Relaxed structures from a DFT study of a C dangling bond (backed by three Si) near the interface of SiO2 on the polar faces of 4H-SiC (model 2)

They can include metastable forms and reference structures, such as a clean host or a free molecule. Learned potentials proposed many of the starting structures, and made any amorphous part.

A reaction's end (C91H9O62Si119, net moment 1 μB), relaxed in r2SCAN:
281
Lattice="11.0972 0 0 -0.4268 11.089 0 -0.5752 0.4311 25.8088" pbc="T T T"
C 1.586 0.618 0.677
C 9.683 1.341 0.653
C 3.687 2.868 0.696
C 8.82 4.262 0.728
C 5.82 5.069 0.7
C 2.792 5.799 0.718
C 4.966 7.991 0.749
C 7.054 10.175 0.659
C 4.118 10.987 0.69
C 6.687 2.065 0.764
C 0.707 3.562 0.804
C -0.182 6.503 0.773
C 7.965 7.255 0.769
C 1.971 8.737 0.778
C 10.162 9.425 0.807
Si 8.817 10.689 1.219
Si 3.265 1.138 1.338
Si 0.284 1.827 1.34
Si 8.394 2.546 1.344
Si 5.401 3.311 1.315
Si 7.549 5.524 1.338
Si 4.511 6.287 1.34
Si 3.691 9.227 1.307
Si 6.254 0.356 1.351
Si 2.406 4.073 1.378
Si 10.511 4.775 1.4
Si 1.53 7.023 1.382
Si 9.657 7.729 1.402
Si 6.665 8.459 1.357
Si 0.742 9.996 1.371
C 6.251 0.351 3.237
C 3.268 1.113 3.232
C 0.277 1.828 3.236
C 8.391 2.562 3.236
C 5.4 3.325 3.218
C 7.53 5.522 3.237
C 4.531 6.272 3.236
C 6.675 8.482 3.246
C 3.691 9.246 3.218
C 8.8 10.696 3.176
C 2.409 4.061 3.261
C 10.515 4.788 3.277
C 1.548 7.018 3.265
C 9.661 7.743 3.276
C 0.712 9.99 3.254
Si 9.664 1.325 3.846
Si 7.108 10.21 3.849
Si 1.561 0.615 3.879
Si 6.678 2.084 3.855
Si 3.696 2.834 3.872
Si 0.701 3.555 3.884
Si 8.805 4.287 3.876
Si 5.818 5.042 3.86
Si 2.831 5.784 3.882
Si -0.154 6.517 3.894
Si 7.952 7.249 3.876
Si 4.962 8.002 3.856
Si 1.985 8.751 3.869
Si 10.089 9.484 3.852
Si 4.115 10.961 3.861
C 9.668 1.339 5.74
C 6.671 2.09 5.745
C 5.817 5.037 5.75
C 4.959 7.997 5.742
C 10.093 9.484 5.743
C 7.106 10.22 5.738
C 4.11 10.963 5.749
C 1.557 0.614 5.766
C 3.691 2.827 5.764
C 0.702 3.559 5.772
C 8.806 4.291 5.76
C 2.831 5.777 5.764
C -0.148 6.517 5.771
C 7.955 7.249 5.756
C 1.979 8.746 5.754
Si 10.943 0.115 6.391
Si 7.959 0.864 6.367
Si 4.971 1.595 6.394
Si 1.984 2.334 6.407
Si 10.09 3.063 6.396
Si 7.097 3.811 6.395
Si 4.113 4.552 6.401
Si 1.128 5.285 6.409
Si 9.244 6.013 6.385
Si 6.242 6.761 6.374
Si 3.247 7.504 6.379
Si 0.271 8.248 6.389
Si 8.387 8.985 6.366
Si 5.391 9.726 6.364
Si 2.407 10.468 6.395
C 8.387 8.985 8.248
C 5.388 9.723 8.249
C 7.96 0.88 8.252
C 4.971 1.597 8.294
C 1.982 2.334 8.305
C 10.092 3.068 8.297
C 7.097 3.816 8.297
C 4.109 4.554 8.302
C 1.129 5.285 8.309
C 9.256 6.006 8.266
C 6.243 6.759 8.26
C 3.233 7.499 8.26
C 0.269 8.246 8.287
C 2.403 10.468 8.292
C -0.585 11.204 8.291
Si 7.976 7.239 8.839
Si 4.936 7.984 8.848
Si 7.107 10.242 8.831
Si 1.547 0.61 8.926
Si 9.661 1.349 8.922
Si 6.68 2.092 8.924
Si 3.69 2.829 8.932
Si 0.7 3.563 8.937
Si 8.809 4.297 8.926
Si 5.814 5.047 8.929
Si 2.83 5.787 8.939
Si -0.149 6.52 8.927
Si 1.976 8.739 8.913
Si 10.084 9.474 8.908
Si 4.118 10.954 8.905
C 7.983 7.23 10.686
C 4.925 7.973 10.7
C 7.11 10.249 10.675
C 1.541 0.613 10.82
C 9.659 1.346 10.824
C 6.685 2.089 10.828
C 3.689 2.83 10.825
C 0.697 3.569 10.833
C 8.803 4.301 10.826
C 5.809 5.045 10.835
C 2.828 5.793 10.849
C -0.148 6.526 10.83
C 1.983 8.745 10.805
C 10.084 9.47 10.802
C 4.123 10.951 10.795
Si 6.671 8.486 11.12
Si 6.272 0.343 11.411
Si 3.262 1.095 11.428
Si 7.523 5.559 11.426
Si 9.639 7.742 11.427
Si 3.708 9.214 11.416
Si 0.701 9.966 11.44
Si 8.786 10.695 11.409
Si 0.26 1.851 11.476
Si 8.391 2.576 11.489
Si 5.399 3.309 11.477
Si 2.406 4.064 11.476
Si 10.508 4.802 11.461
Si 4.537 6.288 11.479
Si 1.557 7.043 11.487
C 6.666 8.476 12.845
C 6.299 0.313 13.322
C 3.27 1.082 13.312
C 7.505 5.592 13.325
C 3.754 9.21 13.324
C 0.703 9.965 13.337
C 8.766 10.66 13.308
C 0.243 1.861 13.402
C 8.401 2.578 13.433
C 5.405 3.286 13.401
C 2.409 4.068 13.378
C 10.495 4.817 13.352
C 1.554 7.083 13.411
C 9.606 7.742 13.36
C 4.547 6.298 13.468
Si 7.046 9.973 13.842
Si 1.543 0.614 13.927
Si 7.777 7.425 13.86
Si 5.202 8.066 13.885
Si 10.074 9.454 13.885
Si 4.163 10.946 13.859
Si 9.647 1.26 14.016
Si 6.701 2.021 14
Si 3.673 2.795 13.964
Si 0.679 3.606 14.008
Si 8.78 4.368 13.976
Si 5.839 5.037 13.974
Si 2.801 5.811 14.049
Si -0.181 6.547 13.97
Si 2.049 8.83 14.029
C 6.681 8.503 15.165
H 1.512 0.614 15.393
O 9.974 9.425 15.517
O 4.256 10.893 15.49
O 9.717 0.906 15.648
O 6.762 1.885 15.631
O 3.593 2.673 15.589
O 8.625 4.528 15.617
O 6.016 5.035 15.61
O -0.057 6.419 15.607
O 0.685 3.873 15.653
O 2.501 5.758 15.691
O 2.231 9.227 15.667
Si 1.006 5.368 16.274
H 6.698 8.517 16.25
Si 3.176 10.272 16.523
Si 9.591 10.623 16.508
Si 7.328 4.829 16.551
Si 3.566 2.041 17.067
O 2.924 0.529 17.169
Si 6.591 2.126 17.221
O 7.541 6.09 17.517
O 8.323 10.208 17.451
O -0.248 10.791 17.502
O 5.061 1.924 17.649
O 7.057 3.622 17.566
O 4.034 9.544 17.672
O 0.832 5.487 17.871
O 2.763 3.097 17.998
O 7.505 1.224 18.164
O 5.783 7.714 18.46
Si 7.919 11.097 18.757
O 0.736 1.826 18.863
Si 6.904 6.642 18.89
Si 4.485 8.574 18.86
Si 0.168 0.363 18.969
O 3.272 7.552 19.089
Si 1.915 2.781 19.341
O 9.727 0.448 19.475
Si 0.54 5.412 19.467
O 8.092 7.46 19.593
O 6.335 5.49 19.909
O 10.104 5.776 19.873
O -0.507 8.364 19.931
O 7.046 10.393 19.906
O 1.079 3.993 19.979
O 0.677 10.651 20.023
O 3.774 5.241 20.3
Si 9.498 7.224 20.314
O 4.757 9.332 20.269
O 5.28 0.799 20.351
O 2.91 2.119 20.419
O 1.406 6.439 20.361
Si 2.987 6.646 20.382
Si 5.68 10.568 20.755
Si 5.223 4.836 20.902
Si 0.192 9.433 20.942
Si 4.339 1.858 21.114
O 5.219 3.228 21.08
O 3.489 7.385 21.724
O 1.391 8.851 21.834
O 9.174 7.452 21.894
O 10.136 9.902 21.985
O 6.002 10.645 22.342
O 5.376 5.425 22.411
O 3.973 1.21 22.559
Si 2.7 8.418 22.665
Si 9.325 8.784 22.813
O 3.538 9.726 23.097
O 7.97 9.423 23.369
Si 6.982 10.687 23.631
Si 3.085 11.186 23.627
O 8.092 1.081 23.701
Si 5.5 4.703 23.845
O 1.466 11.058 23.86
O 4.572 3.372 24.034
O 7.014 4.191 23.967
O -0.439 1.144 24.081
O 1.879 2.494 24.132
O 2.687 4.934 24.062
O 2.443 7.637 24.053
O 10.192 8.319 24.103
O 9.368 3.384 24.203
O 0.441 6.043 24.229
O 8.948 6.018 24.214
Si 1.077 1.156 24.622
Si 9.261 1.805 24.583
Si 3.063 3.465 24.656
Si 8.387 4.582 24.694
Si 1.986 6.229 24.692
Si 10.242 6.836 24.752
O 6.189 10.419 25.028
O 4.124 0.566 25.056
O 5.215 5.771 25.052
H 8.5 10.75 25.277
H 6.108 2.439 25.48
H 0.127 4.014 25.518
H 7.384 7.71 25.481
H 4.423 8.412 25.463
H 1.352 9.167 25.493
H 9.772 9.676 25.552

A reaction's end (C91H7O62Si119, net moment 1 μB), relaxed in r2SCAN:
279
Lattice="11.0972 0 0 -0.4268 11.089 0 -0.5752 0.4311 25.8088" pbc="T T T"
C 9.681 1.32 0.649
C 1.588 0.618 0.666
C 3.686 2.865 0.692
C 8.818 4.258 0.725
C 5.817 5.067 0.698
C 2.791 5.797 0.715
C 4.964 7.991 0.748
C 7.065 10.173 0.665
C 4.119 10.982 0.685
C 6.684 2.061 0.761
C 0.703 3.558 0.801
C -0.184 6.498 0.777
C 7.954 7.248 0.76
C 1.966 8.73 0.761
C 10.1 9.468 0.905
Si 6.251 0.352 1.348
Si 3.264 1.134 1.331
Si 0.283 1.82 1.336
Si 8.393 2.542 1.337
Si 5.398 3.309 1.312
Si 7.545 5.52 1.335
Si 4.509 6.286 1.339
Si 3.684 9.224 1.3
Si 0.721 9.987 1.32
Si 8.797 10.702 1.274
Si 2.403 4.07 1.373
Si 10.507 4.773 1.399
Si 1.526 7.02 1.378
Si 9.65 7.738 1.367
Si 6.663 8.458 1.359
C 6.245 0.349 3.236
C 3.264 1.111 3.226
C 0.272 1.826 3.232
C 8.388 2.562 3.232
C 5.397 3.324 3.215
C 7.526 5.521 3.234
C 4.527 6.27 3.234
C 6.671 8.482 3.247
C 3.685 9.245 3.212
C 0.704 9.984 3.232
C 8.784 10.706 3.204
C 2.405 4.058 3.256
C 10.511 4.785 3.275
C 1.545 7.015 3.26
C 9.656 7.742 3.263
Si 10.085 9.481 3.841
Si 1.556 0.609 3.866
Si 9.66 1.334 3.854
Si 6.674 2.083 3.852
Si 3.692 2.831 3.867
Si 0.697 3.553 3.881
Si 8.801 4.287 3.873
Si 5.815 5.041 3.858
Si 2.827 5.782 3.878
Si -0.159 6.517 3.885
Si 7.949 7.248 3.87
Si 4.957 8.001 3.853
Si 1.978 8.75 3.858
Si 7.093 10.209 3.859
Si 4.109 10.959 3.856
C 9.665 1.342 5.743
C 6.668 2.09 5.742
C 5.813 5.037 5.747
C 4.954 7.996 5.74
C 1.974 8.746 5.747
C 10.089 9.483 5.736
C 7.099 10.219 5.742
C 4.106 10.962 5.745
C 1.553 0.611 5.757
C 3.687 2.826 5.76
C 0.698 3.558 5.769
C 8.802 4.291 5.758
C 2.827 5.776 5.76
C -0.152 6.517 5.765
C 7.953 7.249 5.752
Si 10.94 0.113 6.387
Si 7.954 0.864 6.368
Si 4.967 1.594 6.39
Si 1.98 2.332 6.401
Si 10.087 3.065 6.396
Si 7.093 3.811 6.393
Si 4.109 4.552 6.398
Si 1.124 5.285 6.404
Si 9.24 6.014 6.381
Si 6.238 6.761 6.371
Si 3.242 7.504 6.374
Si 0.267 8.248 6.384
Si 8.385 8.984 6.363
Si 5.384 9.725 6.364
Si 2.402 10.466 6.39
C 8.384 8.985 8.245
C 5.384 9.723 8.249
C 7.957 0.88 8.252
C 4.968 1.597 8.292
C 1.979 2.334 8.3
C 10.089 3.069 8.296
C 7.094 3.817 8.296
C 4.106 4.554 8.299
C 1.126 5.286 8.305
C 9.253 6.006 8.263
C 6.24 6.759 8.257
C 3.23 7.5 8.256
C 0.266 8.246 8.283
C 2.4 10.468 8.288
C -0.587 11.204 8.288
Si 7.973 7.239 8.837
Si 4.933 7.984 8.845
Si 7.104 10.242 8.829
Si 1.544 0.609 8.923
Si 9.658 1.349 8.92
Si 6.677 2.093 8.922
Si 3.687 2.829 8.929
Si 0.698 3.563 8.934
Si 8.806 4.298 8.924
Si 5.811 5.048 8.926
Si 2.827 5.787 8.935
Si -0.152 6.521 8.924
Si 1.973 8.739 8.91
Si 10.082 9.474 8.905
Si 4.114 10.954 8.903
C 7.981 7.231 10.684
C 4.923 7.973 10.699
C 7.108 10.249 10.673
C 1.54 0.613 10.817
C 9.657 1.347 10.822
C 6.683 2.09 10.827
C 3.688 2.831 10.822
C 0.696 3.569 10.83
C 8.801 4.302 10.824
C 5.808 5.046 10.833
C 2.826 5.794 10.846
C -0.15 6.527 10.827
C 1.981 8.745 10.802
C 10.082 9.471 10.8
C 4.121 10.952 10.792
Si 6.67 8.487 11.118
Si 6.27 0.344 11.409
Si 3.26 1.095 11.426
Si 7.521 5.56 11.424
Si 9.637 7.743 11.425
Si 3.706 9.215 11.414
Si 0.699 9.967 11.438
Si 8.784 10.696 11.408
Si 0.259 1.851 11.473
Si 8.389 2.577 11.488
Si 5.397 3.31 11.477
Si 2.404 4.065 11.474
Si 10.506 4.803 11.458
Si 4.535 6.288 11.478
Si 1.555 7.044 11.485
C 6.665 8.477 12.844
C 6.298 0.314 13.32
C 3.269 1.084 13.309
C 10.494 4.818 13.349
C 7.505 5.593 13.323
C 3.753 9.212 13.322
C 0.703 9.966 13.335
C 8.766 10.661 13.307
C 0.242 1.862 13.399
C 8.401 2.58 13.432
C 5.404 3.289 13.402
C 2.408 4.069 13.376
C 1.553 7.084 13.409
C 9.605 7.744 13.359
C 4.546 6.299 13.468
Si 7.045 9.974 13.84
Si 1.543 0.615 13.925
Si 7.777 7.427 13.858
Si 5.201 8.067 13.883
Si 10.074 9.455 13.884
Si 4.162 10.947 13.856
Si 9.647 1.261 14.015
Si 6.7 2.023 13.998
Si 3.672 2.796 13.963
Si 0.677 3.607 14.005
Si 8.78 4.37 13.975
Si 5.84 5.039 13.976
Si 2.799 5.812 14.048
Si -0.182 6.548 13.967
Si 2.049 8.832 14.028
C 6.681 8.504 15.163
H 1.512 0.615 15.391
O 9.98 9.43 15.517
O 4.256 10.896 15.486
O 9.72 0.91 15.646
O 6.763 1.887 15.63
O 3.591 2.673 15.588
O 0.682 3.873 15.65
O 8.628 4.532 15.616
O 6.022 5.045 15.613
O -0.059 6.419 15.605
O 2.497 5.758 15.691
O 2.232 9.229 15.665
H 6.698 8.519 16.248
Si 1.002 5.367 16.272
Si 3.179 10.273 16.52
Si 9.598 10.628 16.508
Si 7.334 4.835 16.555
Si 3.567 2.042 17.066
O 2.927 0.53 17.17
Si 6.592 2.129 17.219
O 7.557 6.091 17.527
O 8.329 10.21 17.451
O -0.245 10.8 17.506
O 5.062 1.93 17.648
O 7.06 3.624 17.565
O 4.042 9.545 17.666
O 0.822 5.483 17.869
O 2.763 3.099 17.997
O 7.503 1.223 18.162
O 5.81 7.73 18.459
Si 7.923 11.1 18.755
O 0.737 1.834 18.874
Si 6.918 6.647 18.899
Si 4.501 8.576 18.852
Si 0.17 0.369 18.974
O 3.299 7.54 19.074
Si 1.921 2.786 19.344
O 9.727 0.456 19.476
Si 0.544 5.418 19.468
O 8.097 7.452 19.631
O 6.331 5.494 19.906
O 10.114 5.783 19.891
O -0.51 8.378 19.943
O 7.053 10.39 19.904
O 1.091 4.003 19.985
O 0.676 10.659 20.033
O 3.772 5.235 20.303
O 1.415 6.455 20.344
Si 9.51 7.23 20.343
O 4.76 9.336 20.263
O 5.295 0.803 20.352
O 2.921 2.123 20.417
Si 2.998 6.647 20.371
Si 5.688 10.567 20.752
Si 5.223 4.838 20.902
Si 0.194 9.443 20.956
Si 4.349 1.861 21.113
O 5.23 3.23 21.082
O 3.498 7.391 21.711
O 1.397 8.853 21.837
O 9.216 7.462 21.927
O 10.149 9.915 22.011
O 6.016 10.64 22.34
O 5.375 5.431 22.409
O 3.987 1.211 22.557
Si 2.711 8.418 22.658
Si 9.353 8.796 22.854
O 3.551 9.726 23.088
O 7.979 9.403 23.393
Si 6.984 10.651 23.634
Si 3.097 11.184 23.622
O 8.134 1.007 23.771
Si 5.501 4.708 23.843
O 1.48 11.056 23.857
O 4.576 3.376 24.032
O 7.017 4.2 23.961
O 2.467 7.634 24.047
O -0.426 1.147 24.078
O 1.891 2.49 24.121
O 2.684 4.933 24.058
O 9.361 3.378 24.2
O 8.96 6.02 24.218
O 0.446 6.062 24.222
O 10.198 8.348 24.16
Si 1.088 1.153 24.615
Si 9.282 1.804 24.591
Si 3.066 3.466 24.652
Si 8.39 4.586 24.692
Si 1.99 6.232 24.688
Si 10.248 6.848 24.761
O 6.218 10.386 25.039
O 4.143 0.558 25.051
O 5.214 5.773 25.051
H 6.104 2.436 25.477
H 0.124 4.014 25.514
H 7.359 7.705 25.472
H 4.424 8.409 25.462
H 1.355 9.144 25.477

A reaction's end (C91H9O62Si119, net moment 1 μB), relaxed in HSE06:
281
Lattice="11.0972 0 0 -0.4268 11.089 0 -0.5752 0.4311 25.8088" pbc="T T T"
C 1.588 0.629 0.676
C 9.691 1.316 0.652
C 3.695 2.879 0.723
C 5.82 5.079 0.712
C 2.794 5.807 0.741
C 7.078 10.175 0.671
C 4.122 10.984 0.69
C 6.688 2.066 0.78
C 0.704 3.561 0.82
C 8.814 4.262 0.752
C -0.181 6.502 0.787
C 7.957 7.251 0.785
C 4.965 7.998 0.771
C 1.965 8.739 0.787
C 10.104 9.469 0.962
Si 3.271 1.14 1.344
Si 5.408 3.32 1.336
Si 3.685 9.231 1.325
Si 8.799 10.709 1.31
Si 6.255 0.352 1.357
Si 0.286 1.825 1.352
Si 8.399 2.54 1.352
Si 2.404 4.078 1.395
Si 10.508 4.776 1.416
Si 7.544 5.526 1.363
Si 4.512 6.292 1.363
Si 1.527 7.027 1.398
Si 9.652 7.733 1.391
Si 6.667 8.464 1.379
Si 0.73 9.999 1.358
C 6.247 0.352 3.245
C 3.267 1.115 3.237
C 0.274 1.829 3.246
C 8.393 2.563 3.244
C 5.402 3.33 3.233
C 3.688 9.249 3.23
C 8.784 10.714 3.225
C 2.407 4.063 3.273
C 10.512 4.789 3.289
C 7.527 5.525 3.254
C 4.53 6.274 3.254
C 1.546 7.02 3.277
C 9.659 7.742 3.282
C 6.674 8.487 3.264
C 0.712 9.993 3.256
Si 1.56 0.616 3.882
Si 9.663 1.338 3.871
Si 6.678 2.085 3.861
Si 3.696 2.836 3.878
Si 0.699 3.556 3.892
Si 8.803 4.289 3.884
Si 5.817 5.045 3.875
Si 2.828 5.786 3.892
Si -0.156 6.519 3.9
Si 7.952 7.252 3.884
Si 4.96 8.005 3.867
Si 1.981 8.754 3.874
Si 10.088 9.486 3.853
Si 7.095 10.214 3.874
Si 4.112 10.963 3.868
C 6.67 2.092 5.748
C 4.956 7.999 5.75
C 10.091 9.486 5.745
C 1.555 0.616 5.768
C 9.668 1.345 5.754
C 3.689 2.829 5.767
C 0.699 3.561 5.777
C 8.804 4.292 5.766
C 5.815 5.039 5.758
C 2.828 5.779 5.769
C -0.15 6.519 5.775
C 7.954 7.252 5.762
C 1.976 8.748 5.757
C 7.1 10.223 5.753
C 4.108 10.966 5.753
Si 10.942 0.116 6.394
Si 7.957 0.868 6.373
Si 4.969 1.597 6.395
Si 1.982 2.335 6.408
Si 10.089 3.067 6.403
Si 7.095 3.812 6.399
Si 4.11 4.554 6.404
Si 1.126 5.287 6.412
Si 9.242 6.015 6.386
Si 6.24 6.763 6.377
Si 3.243 7.506 6.38
Si 0.268 8.251 6.391
Si 8.387 8.987 6.368
Si 5.386 9.727 6.37
Si 2.404 10.47 6.396
C 8.386 8.986 8.246
C 5.384 9.724 8.25
C 7.958 0.883 8.252
C 4.969 1.599 8.292
C 1.98 2.335 8.303
C 10.09 3.07 8.299
C 7.095 3.817 8.297
C 4.107 4.555 8.3
C 1.127 5.287 8.307
C 9.255 6.006 8.263
C 6.241 6.76 8.259
C 3.229 7.5 8.256
C 0.267 8.248 8.285
C 2.401 10.469 8.29
C -0.586 11.205 8.29
Si 7.975 7.239 8.832
Si 4.932 7.985 8.84
Si 7.105 10.244 8.823
Si 1.545 0.611 8.922
Si 9.659 1.35 8.919
Si 6.678 2.094 8.921
Si 3.688 2.83 8.927
Si 0.698 3.564 8.934
Si 8.807 4.298 8.923
Si 5.812 5.048 8.925
Si 2.828 5.788 8.934
Si -0.151 6.522 8.923
Si 1.973 8.74 8.908
Si 10.082 9.475 8.904
Si 4.115 10.955 8.9
C 7.984 7.23 10.675
C 4.921 7.972 10.688
C 7.109 10.251 10.664
C 1.539 0.613 10.813
C 9.657 1.347 10.817
C 6.683 2.089 10.821
C 3.687 2.83 10.816
C 0.695 3.569 10.826
C 8.801 4.301 10.819
C 5.807 5.045 10.826
C 2.826 5.794 10.84
C -0.151 6.527 10.822
C 1.981 8.745 10.795
C 10.082 9.47 10.795
C 4.121 10.951 10.786
Si 6.67 8.486 11.097
Si 6.271 0.342 11.399
Si 3.26 1.094 11.416
Si 7.52 5.56 11.414
Si 9.636 7.743 11.419
Si 3.706 9.213 11.402
Si 0.699 9.966 11.43
Si 8.784 10.695 11.4
Si 0.258 1.851 11.466
Si 8.389 2.577 11.48
Si 5.396 3.309 11.466
Si 2.404 4.064 11.464
Si 10.505 4.803 11.45
Si 4.535 6.289 11.468
Si 1.554 7.043 11.475
C 6.665 8.476 12.819
C 6.299 0.31 13.304
C 3.269 1.079 13.296
C 10.491 4.817 13.338
C 7.502 5.595 13.308
C 9.602 7.743 13.35
C 3.755 9.206 13.304
C 0.701 9.963 13.323
C 8.762 10.66 13.295
C 0.242 1.861 13.386
C 8.401 2.579 13.419
C 5.402 3.284 13.385
C 2.408 4.067 13.362
C 4.544 6.3 13.447
C 1.552 7.083 13.393
Si 7.773 7.427 13.836
Si 7.043 9.969 13.817
Si 4.163 10.94 13.837
Si 1.543 0.611 13.908
Si 3.67 2.791 13.948
Si 5.836 5.038 13.949
Si 5.203 8.065 13.856
Si 10.071 9.456 13.873
Si 9.647 1.259 14
Si 6.7 2.02 13.978
Si 0.677 3.607 13.987
Si 8.774 4.371 13.96
Si 2.797 5.811 14.026
Si -0.182 6.546 13.952
Si 2.05 8.829 14.008
C 6.678 8.5 15.13
H 1.513 0.607 15.374
O 9.976 9.437 15.505
O 4.261 10.877 15.465
O 9.723 0.909 15.628
O 6.763 1.882 15.605
O 3.585 2.663 15.571
O 0.684 3.875 15.628
O 8.607 4.536 15.598
O 6.003 5.037 15.582
O -0.055 6.417 15.587
O 2.238 9.217 15.642
O 2.499 5.757 15.665
Si 1.008 5.366 16.248
H 6.694 8.513 16.213
Si 7.307 4.828 16.528
Si 3.183 10.257 16.497
Si 9.593 10.633 16.496
Si 3.567 2.018 17.042
O 2.925 0.51 17.135
Si 6.585 2.12 17.191
O 8.324 10.223 17.437
O 7.035 3.618 17.536
O 7.498 6.082 17.501
O -0.259 10.805 17.503
O 5.061 1.896 17.616
O 4.039 9.535 17.649
O 0.842 5.473 17.844
O 2.777 3.062 17.993
O 7.499 1.23 18.139
O 5.779 7.719 18.482
Si 7.914 11.112 18.739
O 0.759 1.807 18.89
Si 6.895 6.635 18.887
Si 4.486 8.592 18.859
Si 0.151 0.362 18.975
O 3.27 7.582 19.099
Si 1.943 2.762 19.344
Si 0.556 5.394 19.437
O 9.71 0.483 19.458
O 8.109 7.432 19.561
O 10.116 5.737 19.837
O 6.339 5.496 19.924
O -0.514 8.325 19.936
O 7.052 10.405 19.892
O 1.114 3.988 19.959
O 0.617 10.63 20.045
O 3.784 5.275 20.304
O 1.405 6.434 20.33
Si 9.5 7.173 20.295
O 4.758 9.373 20.254
O 5.331 0.837 20.39
O 2.939 2.114 20.427
Si 2.979 6.666 20.379
Si 5.703 10.582 20.76
Si 5.22 4.863 20.92
Si 0.14 9.407 20.955
Si 4.361 1.876 21.14
O 5.213 3.259 21.115
O 3.45 7.408 21.727
O 9.161 7.359 21.871
O 1.345 8.859 21.857
O 10.054 9.832 21.982
O 6.042 10.629 22.348
O 5.355 5.465 22.426
O 4.001 1.217 22.58
Si 2.659 8.43 22.674
Si 9.293 8.675 22.812
O 3.508 9.732 23.095
O 7.913 9.261 23.374
Si 7.021 10.589 23.635
Si 3.087 11.195 23.637
O 8.242 0.91 23.759
Si 5.489 4.749 23.86
O 1.471 11.098 23.87
O -0.348 1.383 24.018
O 6.995 4.24 23.971
O 1.967 2.519 24.14
O 4.604 3.397 24.07
O 2.739 4.967 24.091
O 2.403 7.646 24.06
O 10.221 8.23 24.058
O 9.293 3.388 24.209
O 8.947 6.008 24.243
O 0.452 5.975 24.276
H 9.879 10.525 24.379
Si 1.119 1.221 24.625
Si 9.3 1.82 24.585
Si 3.106 3.502 24.691
Si 8.356 4.594 24.721
Si 1.989 6.233 24.716
Si 10.258 6.795 24.769
H 9.697 10.185 25.037
O 4.146 0.523 25.071
O 5.218 5.795 25.086
O 6.271 10.386 25.057
H 6.102 2.455 25.496
H 0.123 4.016 25.534
H 7.364 7.702 25.498
H 4.421 8.413 25.486
H 1.354 9.156 25.504
